First-principles data

Task: estimate the r2SCAN ΔSCF on r2SCAN+rVV10 geometries result for a surface Co atom (bonded to 9 Co, and to C of the adsorbate; 0.1 Å above the adsorbate-free surface's top heavy atom; one of 3 alike) beside reacted AlMe2Cl (split into CH3Al (on Co), CH3 (on Co) and Cl (on Co)) on adsorbate-free Co(0001) (coverage 1.19 × 10¹⁴ cm⁻²) (remark: its lab check passed, but had no case like this; its calibration, in a metal, may not carry over; other products may be lower; about the mean of a spin-split line).
Answer: core-level Co 2p3/2 binding energy (from the Fermi level, calibrated to one measured line) 778.38 eV

Task: estimate the DFT (r2SCAN) result for a sodium-on-hafnium substitution in monoclinic hafnium oxide (net magnetization 3 μB (q = +2), 2 μB (q = +1)) (remark: the spin is unsure; the same atoms are lower as another defect; one charge would lose its carrier to a band; the host also self-traps holes; from an extrapolated curve; such barriers missed their lab check, and real ones can be far lower).
Answer: classical capture barrier from the configuration-coordinate curves (hole capture at charge +1) 0.32 eV and Marcus capture barrier (hole capture at charge +1) 0.32 eV

Q: What does ωB97M-V/SMD//B3LYP-D4 give for the third transition state in the aqueous cleavage of the Si-O bond of SiF3-OSi(OH)3 (a cluster model of SiO2) by NH2O⁻ (3 further explicit waters, etchant at 1 mol/L, associative path; at this point: H transfer)?
A: The Si-O Wiberg bond order (bond to the leaving group) is 0.56, the intrinsic atomic orbital charge on the central Si is 1.92 e and the intrinsic atomic orbital charge on the leaving O is -1.05 e.

Task: estimate the r2SCAN+rVV10 result for vacancy-compensated Sm-doped Pca2₁ HfO2, Sm on 12.5% of cation sites and vacancies on 3.12% of O sites (0 GPa, Hf28Sm4O62 quasirandom supercell, single configuration).
Answer: mean Born effective charge of Sm 4.06 e, mean Born effective charge of Hf 5.14 e and mean Born effective charge of O -2.58 e

Q: What does RPBE//rev-vdW-DF2 give for the surface reaction RuCl* + H* = Ru* + HCl* on the (0001) facet of Ru (remark: this method puts whole depositions too far uphill)?
A: The reaction energy (each species adsorbed separately) is 2.00 eV.

Q: What does ωB97M(2)//PBE0-D3(BJ) give for the gas-phase reaction Ge(Me-amd)2 + H2O → Ge(OH)(Me-amd) + HMe-amd (Me-amd: N,N'-dimethylacetamidinato) (remark: not checked against measurements)?
A: The reaction enthalpy at 298 K is -14.2 kJ/mol.

Q: What does PBEsol (partly with r2SCAN force constants) + T-matrix and Boltzmann transport give for a fluorine-on-oxygen substitution in magnesium oxide (MgO) (defect charge +1, conc. 1E20 cm-3, temp. 300 K, relaxation-time approx., w/o free-carrier scattering) (remark: the same calculation in r2SCAN missed its lab check on dopants that give free carriers; the defect's scattering is probably a little low)?
A: The phonon frequency (below which 50% of the heat is carried) is 6.1 THz and the phonon mean free path (below which 50% of the heat is carried) is 35 nm.

Task: estimate the HSE06 on r2SCAN geometries result for a Ga atom (neighbours O at 1.83, 1.87, 1.88 and 1.91 Å; nearest metal Zn at 2.98 Å; 4.57 Å from the defect) at an O vacancy (charge +1; the missing O was bonded to 2 Ga and 2 Zn; nearest metals Ga at 1.8 Å, Zn at 2.0 Å, Zn at 2.3 Å, Ga at 2.4 Å and Ga at 3.6 Å) in melt-quenched amorphous InGaZnO4 (quench rate 3 K/ps) (remark: not checked against measurements; a learned potential made the glass; this method's Ga and In couplings were 30 to 70% too small in two measured radicals; the isotropic part lacks core polarization; this form is never the stable one in HSE06).
Answer: isotropic ⁶⁹Ga hyperfine coupling 56.7 MHz, principal ⁶⁹Ga hyperfine value (smallest in size) 54.4 MHz, principal ⁶⁹Ga hyperfine value (middle in size) 54.6 MHz and principal ⁶⁹Ga hyperfine value (largest in size) 61.2 MHz

Task: estimate the CCSD(T)//PBE0-D3(BJ) result for the gas-phase reaction PH2(NiPr2) → PH2(NHiPr) + propene (remark: not checked against measurements).
Answer: activation enthalpy at 298 K (one step) 279.7 kJ/mol

Q: What does rev-vdW-DF2//r2SCAN+rVV10 give for an inhibitor layer of benzaldehyde (bound by benzaldehyde → C7H5O* + ½ H2) on bare Cu(111) (1.48 nm² cell) (remark: r2SCAN+rVV10 missed its lab check on layers' densities and losses; the full layer is unfavourable at 200 °C and 100 Pa; this layer may not form)?
A: The reaction energy per added molecule (from 4 to 4.7 per nm²) is 0.32 eV and the reaction energy per added molecule (from 4.7 to 5.4 per nm²) is 2.01 eV.

Q: What does ωB97X-D3(BJ) give for gaseous SiCl3(NH3) (name: amminetrichlorosilicon)?
A: The largest Cl-Si-N angle is 163 degrees.

Q: What does DD-PBE0 on HSE06 geometries give for a fluorine–aluminum defect pair (F_{i}–Al_{Si}) in alpha-quartz silica (charge +1, spin 1/2, about C1 symmetry, nucleus: Si with 4 O at 1.59 to 1.66 Å, 1.66 Å from the atom with the most spin) (remark: a lower, rearranged state exists; HSE06, which gave the structure, may spread the hole too far; the isotropic part lacks core polarization)?
A: The isotropic ²⁹Si hyperfine coupling a is 27.3 MHz and the axial ²⁹Si hyperfine coupling b (A∥ = a + 2b) is 0.65 MHz.

Q: What does LDA on r2SCAN+rVV10 geometries give for a shorted capacitor of polar (Pca21) Hf0.5Zr0.5O2 (111) between Ru(0001) electrodes (10 cation planes thick, ordered alloy, hcp Ru strained to fit the film, abrupt single-domain model, polarization counted from cubic fluorite) (remark: the same calculation in HSE06 missed its lab check)?
A: The electron barrier (interface that the polarization points away from) is 1.52 eV, the electron barrier (interface that the polarization points toward) is 1.72 eV, the hole barrier (interface that the polarization points away from) is 2.45 eV and the hole barrier (interface that the polarization points toward) is 2.25 eV.

Q: What does LAK give for V2P (Pnma) (r2SCAN structure, axes b < a < c)?
A: The ballistic conductance per area (across the (001) plane) is 0.561 ×10¹⁵ S/m², the ballistic conductance per area (across the (100) plane) is 0.671 ×10¹⁵ S/m², the ballistic conductance per area (across the (010) plane) is 0.581 ×10¹⁵ S/m², the ballistic conductance per area (across the (110) plane) is 0.597 ×10¹⁵ S/m², the ballistic conductance per area (across the (101) plane) is 0.629 ×10¹⁵ S/m² and the ballistic conductance per area (across the (011) plane) is 0.579 ×10¹⁵ S/m².

Q: What does PBE0-D3(BJ)//ωB97X-D3(BJ) give for the gas-phase dissociative ionization e⁻ + BH2(NHtBu) → BH(NHtBu)⁺ + H + 2 e⁻ (remark: not checked against measurements)?
A: The thermochemical threshold energy at 0 K is 10.60 eV.

Task: estimate the ωB97M-V//ωB97X-D3(BJ) result for the precursor complex for gas-phase conversion of MoOF4 and C6H5OH into MoO(OC6H5)F3 and HF (singlet; second reactant: a molecular model of a phenolic hydroxyl; surface modeled: an oxidised carbon mask, or a resist) (remark: not checked against measurements).
Answer: enthalpy at 298 K relative to the separated reactants -60.1 kJ/mol

Task: estimate the TASK on r2SCAN geometries result for P-doped SiGe (F-43m, 8.7×10²⁰ cm⁻³, 3.7% of Si sites substituted) (ordered alloy, neutral dopants in a periodic supercell, undoped r2SCAN lattice parameters, without SOC) (remark: not checked against measurements).
Answer: shift of the valence band edge on doping (aligned at the host's cores) -0.064 eV, spectral weight kept by the valence band edge 98 %, share of the valence band edge on P 1.5 %, shift of the conduction band edge on doping (aligned at the host's cores) -0.074 eV, spectral weight kept by the conduction band edge 97 % and share of the conduction band edge on P 4.1 %

Task: estimate the r2SCAN+rVV10 result for a C atom (bonded to 2 H, N and C; one of 2 alike) of intact adsorbed HNEt2 on pristine NiSi(010) in the Pnma setting with b as the smallest lattice parameter (coverage 0.89 × 10¹⁴ cm⁻²) (remark: the thin slab distorts; the surface is metastable, as it has a lower form).
Answer: bond length C-H 1.09 Å, bond length C-N 1.50 Å, bond length C-C 1.51 Å and height above the adsorbate-free surface's top heavy atom 2.5 Å

Q: What does DFT (r2SCAN) give for a hydrogen–arsenic defect pair (H_{i}–As_{N}) in gallium nitride (GaN) (M_tot = 1 μ_B at q = 0, M_tot = 0 μ_B at q = -1, metastable state at q = 0) (remark: one charge is never the lowest (negative U); such values missed their lab check)?
A: The relaxation energy (charge 0, from the geometry of charge -1) is 0.42 eV, the Huang Rhys factor (charge 0, from the geometry of charge -1) is 10, the effective phonon energy (charge 0, along the 0/-1 configuration coordinate) is 32 meV, the relaxation energy (charge -1, from the geometry of charge 0) is 0.62 eV, the Huang Rhys factor (charge -1, from the geometry of charge 0) is 13 and the effective phonon energy (charge -1, along the 0/-1 configuration coordinate) is 42 meV.

Task: estimate the detailed balance with unit sticking on optB88-vdW//rev-vdW-DF2 result for Al(CH3)F2 on the Al/Ni-terminated (110) surface of NiAl (remark: the same calculation in rev-vdW-DF2 missed its lab check on binding energies).
Answer: log10 of the desorption rate constant in s⁻¹ (200 °C) -1.0, log10 of the desorption rate constant in s⁻¹ (300 °C) 2.2 and log10 of the desorption rate constant in s⁻¹ (400 °C) 4.4

Task: estimate the PBEsol + spin-orbit coupling + Landauer transport result for the C11b MoSi2(110) / C11b WSi2(110) junction (listed bottom to top, strain ≤ 0.2%, close-packed rows parallel) (remark: the same calculation in r2SCAN missed its lab check on sharp joins of pure metals; an idealized interface; sensitive to the cell, as the crystal has few channels).
Answer: specific resistance 1.49 fΩ m², mean electron reflection probability (incident from the lower MoSi2) 11.5 %, mean electron reflection probability (incident from the upper WSi2) 20.2 % and Landauer conductance per area 0.1064 ×10¹⁵ S/m²

Task: estimate the r2SCAN + Boltzmann transport result for (010) surface of MnP-type PtSi after random deposition of 8.2 O atoms per nm² and annealing (arithmetic mean, n = 2 samples, simulation cell 134 Å² in area) (remark: this method missed its lab check on pure metals).
Answer: diffuseness 1 - p of electron scattering (share of drift momentum lost, 0 if specular) 0.639, added resistivity times thickness per surface of a thick film (averaged over current directions) 18.62 μΩ cm nm, added resistivity times thickness per surface of a thick film (current along [100]) 19.79 μΩ cm nm and added resistivity times thickness per surface of a thick film (current along [001]) 17.42 μΩ cm nm

Q: What does r2SCAN ΔSCF on r2SCAN+rVV10 geometries give for an F atom (bonded to Ti; one of 4 alike) of gaseous titanium tetrafluoride (TiF4) (isolated molecule)?
A: The core-level F 1s binding energy (from the vacuum level, calibrated to one measured line) is 692.82 eV, the core-level F 1s binding-energy shift (relative to F bonded to H in gaseous HF) is -1.49 eV, the initial-state part of the F 1s shift (relative to F bonded to H in gaseous HF) is 0.81 eV and the final-state (screening) part of the F 1s shift (relative to F bonded to H in gaseous HF) is -2.30 eV.

Task: estimate the CCSD(T)//ωB97X-D3(BJ) result for dissociative ionization of gaseous Ga(OH)2 by electron impact to give Ga(OH) + OH⁺ + 2 e⁻ (remark: not checked against measurements).
Answer: thermochemical threshold energy at 0 K 15.07 eV